Simulation summary

C19H16O2 [P-1, no. 2]; r2SCAN+rVV10; effective mass of holes at 14° to the c-axis: 3.6 m₀; hole effective mass at 16 degrees from the direction perpendicular to the bc plane: 9.9 m₀; effective mass of holes at an angle of 28° to [1−10]: 48 m₀
FrLuPo2 [R-3m]; r2SCAN with spin–orbit coupling; band gap E_g including spin-orbit coupling (r2SCAN): 0.57 eV
MnAu6Zn2 [C2/c, no. 15]; r2SCAN meta-GGA; net magnetic moment μ: 0.00 μ_B/atom
Ag4Zn4Al [I4/mmm]; r2SCAN meta-GGA; shear modulus μ: 31.7 GPa; elastic modulus: 86.6 GPa; Poisson's ratio: 0.36; mass density: 8.56 g cm⁻³; bulk modulus: 106 GPa; A_U: 4.0
Ta7V6 [R-3m, no. 166]; r2SCAN meta-GGA; Fermi-level DOS including spin-orbit effects: 0.99 per eV per atom; E_coh (SOC): 6.25 eV atom⁻¹
Y6Si2TeS3 [C2/m]; r2SCAN meta-GGA (remark: metallic, and in good metals electrons carry most of the heat); bulk-to-shear modulus ratio: 1.52; compressional wave velocity: 5.54 km/s; transverse elastic wave velocity v_t: 3.28 km/s; mean acoustic wave velocity: 3.63 km/s; Debye temperature T_D: 375 K; minimum lattice thermal conductivity κ_min: 0.81 W/(m K)
Au5Ga4 [I4/m]; r2SCAN meta-GGA; Ga-site V_zz: -12.0 ×10²¹ V/m²; electric field gradient asymmetry η at the gallium nucleus: 0.76; magnitude of C_Q(Ga): 49.5 MHz; highest nuclear quadrupole resonance frequency of gallium: 27.0 MHz
Mn2N [C2/m]; r2SCAN meta-GGA; reflectance at a wavelength of 450 nm: 43 %; reflectance at a wavelength of 550 nm: 47 %; reflectance at a wavelength of 633 nm: 49 %; reflectance at a wavelength of 650 nm: 49 %